Calculated properties

formula & method & result \\
\hline
cyclo[CH(SiCl2)CHCHCHCH] adsorbed on Ru/Si-terminated CsCl-type RuSi(110) & rev-vdW-DF2 & net Bader charge of the adsorbate -0.28 e; ΔΦ$_{ads}$ at an area of 0.97 nm² per adsorbate -0.42 eV; maximum harmonic vibrational wavenumber of the adsorbate 3110 cm⁻¹ \\
CH2CH adsorbed on Mo(111) & rev-vdW-DF2 & net Bader charge of the adsorbate -0.87 e; ΔΦ$_{ads}$ at an area of 1.2 nm² per adsorbate -0.08 eV; maximum harmonic vibrational wavenumber of the adsorbate 2941 cm⁻¹ \\